DFT results

Crystal; Space group; System; Functional; Result
ordered NbAs0.5P0.5; Imm2, #44; +2% biaxial strain in the (001) plane, other dimensions held; PET-OMAD-S (machine-learned potential); "strain energy E_s 16.18 meV atom⁻¹; ⟨σ_∥⟩ (tension positive) 7.598 GPa"
ordered Hf0.5Ti0.5S2; P-3m1, #164; +1.2% uniaxial strain along [0001]; PBE+D3(BJ); "strain energy E_s 0.262 meV atom⁻¹; applied uniaxial stress (σ > 0 for tension) 0.545 GPa"
anatase-type zirconia; I41/amd, #141; +2% biaxial strain in the (001) plane, other dimensions held; SevenNet-0 (machine-learned potential); "strain energy E_s 13.74 meV atom⁻¹; ⟨σ_∥⟩ (tension positive) 7.023 GPa"
ZnSnPAs; I212121, #24; -2% biaxial strain in the (001) plane; PET-MAD-S 1.6 (machine-learned potential); "strain energy E_s 5.431 meV atom⁻¹; ⟨σ_∥⟩ (tension positive) -1.902 GPa"